1. diamond cubic elemental silicon (space group Fd-3m, no. 227), Sn$_\text{Si}$-Cr$_\text{i}$ complex, charge +1, spin 5/2, about C2v symmetry, nucleus: Si with 4 Si at 2.34 to 2.36 Å, 4.54 Å from the atom with the most spin, mean of 4 alike: PBEsol on HSE06 geometries (remark: the isotropic part lacks core polarization) Si-29 contact hyperfine constant -3.66 MHz, ²⁹Si anisotropic hyperfine parameter b (with A∥ = a + 2b) -0.20 MHz